Calculated properties

With r²SCAN, we obtain for cubic Nb$_{15}$MoCo$_{16}$Ge$_{12}$Si$_{4}$ [#217] an incompressibility of 199 GPa.
With r²SCAN, we obtain for a tetragonal Hf-Os-Cd compound Hf$_{2}$OsCd(001) slab [#129] a work function Φ of 3.47 eV.
With r²SCAN, we obtain for tetragonal scandium vanadium carbide Sc$_{2}$V$_{3}$C$_{4}$ [#87] a volume of 11.3 A^3/atom.
With r2SCAN+U+rVV10, we obtain for tetragonal VBO$_{4}$ [#82] a heat of formation of -2.38 eV/atom.